Simulation summary

Pt(111) on top of rutile-structured IrO₂(100) by r2SCAN+rVV10 -> work of separation 2.26 J/m², work of adhesion (at most twice the metal's surface energy) 2.26 J/m², spacing 1.86 Å
VGe₂–GaP(110) interface by r2SCAN with HSE06 band edges (remark: this method failed its lab check) -> electron barrier 1.15 eV, hole barrier 1.08 eV
α-FeSi₂–GaN(10-10) interface by DFT-r2SCAN -> interface energy 1.45 J/m²
amorphous SiO₂/predominantly crystalline HfO₂ with an oxide layer of 50% cerium and 50% gadolinium by r2SCAN with HSE06's opening (remark: a learned potential made the glass; 4f levels left out) -> computed slab gap 2.765 eV
hexagonal NiSb(10-11) on top of orthorhombic Zn₂SnO₄(001) [spinel (100)] by r2SCAN+rVV10 with HSE06 band edges (remark: this method failed a lab check: a barrier's change between two metals on one substrate) -> electron barrier 0.21 eV, hole barrier 2.60 eV
cubic AlAs(110)/cubic La₂O₃(110) junction by r2SCAN+rVV10 -> work of separation 1.88 J/m², shortest distance across 1.77 Å, interface dipole 3.38 eV
HfSeS/WSeTe bilayer by r2SCAN+rVV10 (remark: unreliable, as it has next to no gap) -> binding energy 15.85 meV/Å², spacing 3.604 Å, interface dipole 0.18 eV
Mg₅Ga₂–4H-SiC(0001) interface by DFT-r2SCAN -> interface energy 1.33 J/m²
tetragonal Hf₃Ge(110)/rhombohedral NdAlO₃(10-14) junction by r2SCAN+rVV10 (remark: this method failed a lab check: work of separation) -> work of separation 2.33 J/m²
Ag(001) on top of B-terminated aluminium diboride-structured TaB₂(0001) by r2SCAN+rVV10 -> work of separation 2.24 J/m², work of adhesion (at most twice the metal's surface energy) 2.24 J/m², contact angle 43 degrees, spacing 2.20 Å
TiRu–3C-SiC(001) interface by r2SCAN with HSE06 band edges (remark: this method failed its lab check) -> electron barrier 1.32 eV, hole barrier 0.90 eV
Au(111) contact to single-layer InSe by r2SCAN+rVV10 with HSE06 band edges (remark: this method failed a lab check: a barrier's change between two contacts, against spectra) -> electron barrier 0.448 eV, hole barrier 1.964 eV
tetragonal Cu₂CdSiTe₄(110)/orthorhombic LaYO₃(100) junction by r2SCAN+rVV10 -> work of separation 0.75 J/m², shortest distance across 1.80 Å, interface dipole 0.72 eV
V3Ir on Ge(110) by r2SCAN with HSE06 band edges (remark: this method failed its lab check) -> electron barrier 0.60 eV, hole barrier 0.05 eV
W5Si3-type V₅Si₃(110)/orthorhombic BaPd(010) junction by r2SCAN+rVV10 -> work of separation 1.94 J/m², shortest distance across 2.42 Å, contact potential 2.67 eV
trigonal ZrTe₂(0001) on top of trigonal Te(10-10) by r2SCAN+rVV10 with HSE06 band edges (remark: this method failed a lab check: a barrier's change between two metals on one substrate) -> electron barrier 0.51 eV, hole barrier -0.10 eV
oxygen sitting on arsenic or phosphorus sites where the In₀.₅Ga₀.₅P layer meets the underlying GaAs(001), 0.78×10¹⁴ cm⁻² by DFT-r2SCAN -> segregation energy (from the interior of GaAs) -0.54 eV, segregation energy (from the interior of In0.5Ga0.5P) -0.01 eV
face-centered cubic Pt(111)/rhombohedral BaSnF₆(11-20) junction by r2SCAN+rVV10 (remark: this method failed a lab check: work of separation) -> work of separation 0.44 J/m²
monoclinic HfS₃(001)/TiO₂(110) [P4₂/mnm] junction by r2SCAN+rVV10 -> work of separation 0.26 J/m², shortest distance across 2.89 Å, interface dipole 0.04 eV
monolayer PdSe2 on Pt(111) by r2SCAN+rVV10 (remark: the sheet didn't stay whole) -> unrelaxed work of separation 1.753 J/m², spacing 2.195 Å, work function of the contact 5.848 eV, change of vacuum level on adding the sheet -0.755 eV
YB₂–AlGaN₂(0001) interface by DFT-r2SCAN -> interface energy 0.68 J/m²
cubic Laves phase YRh₂(110)/orthorhombic Si₂N₂O(110) junction by r2SCAN+rVV10 -> shortest distance across 2.16 Å, interface dipole -0.60 eV
cubic ZnS(110) grown on tetragonal CdZnTe₂(100) [zincblende (110)] by r2SCAN+rVV10 with HSE06 band edges -> valence offset (film less substrate) -1.24 eV, conduction offset (film less substrate) 0.64 eV
P31c Si3N4(10-10) on Fm-3m Al(110), which rearranged by r2SCAN+rVV10 (remark: an idealized interface; this method failed its lab check) -> inverse interface capacitance with relaxed ions 0.1 m²/F, added equivalent oxide thickness with relaxed ions 0.0 Å
LaRu2 on Ge(001) by DFT-r2SCAN -> interface energy -1.39 J/m²
fcc Co(100)/tetragonal Ba₂OTe(001) junction by r2SCAN+rVV10 -> shortest distance across 3.06 Å, interface dipole 2.40 eV
bct In(101)/tetragonal ScPO₄(100) junction by r2SCAN+rVV10 (remark: this method failed a lab check: work of separation) -> work of separation 0.41 J/m²
BaTiO₃/CaSnO₃ heterostructure (substrate: CaSnO₃(001)) by a dielectric-dependent hybrid + SOC -> hole barrier from the first layer into the second 1.075 eV, computed first layer's gap 3.199 eV, computed second layer's gap 4.986 eV
In(101) on top of orthorhombic perovskite-structured LaGaO₃(100) by r2SCAN+rVV10 (remark: this method failed a lab check: a work of adhesion's change between two substrates) -> work of separation 0.86 J/m², work of adhesion (at most twice the metal's surface energy) 0.86 J/m²
PdSn₄–SiGe(001) interface by DFT-r2SCAN -> interface energy 0.57 J/m²
YPt₂–GaN(0001) interface by r2SCAN with HSE06 band edges (remark: this method failed its lab check) -> electron barrier 1.43 eV, hole barrier 1.72 eV
crystalline AlRe on amorphous HfO2 by r2SCAN with HSE06 band edges (remark: a learned potential made the glass; doubtful) -> hole barrier 3.809 eV